Calculated properties

crystal, symmetry, theory, remark, bulk modulus [GPa]
BaCd₂O₃, "P-3m1, #164", PET-OMAD-S (machine-learned potential), -, 112
Hf₃Pd, "P4/mmm, #123", PET-OMat-S (machine-learned potential), -, 121
Zr₃AuAl₃Si₂, "P-62m, #189", hybrid DFT (HSE06), -, 138
RbNa₂P, "Fm-3m, #225", DFT-PBEsol, -, 24
PbMg₂SeTe₂, "Cm, #8", MACE-MPA-0 (machine-learned potential), -, 31
LiAgS, "Cmme, #67", MACE-MPA-0 (machine-learned potential), -, 37
CdCN₂ (cadmium cyanamide), "I-42d, #122", DFT-PBEsol, -, 51
In₂GaP₂As, "Cm, #8", DFT-PBEsol, -, 67
SrMgAu₂Ga₂, "P-3m1, #164", SevenNet-0 (machine-learned potential), -, 53
Rb₂CuBr₃Cl, "Amm2, #38", DFT-PBEsol, not the ground state, 10
ZrTa₃O₆, "R-3, #148", DFT-PBEsol, -, 146
YSc2InN4, Pmmm, DFT-PBEsol, -, 191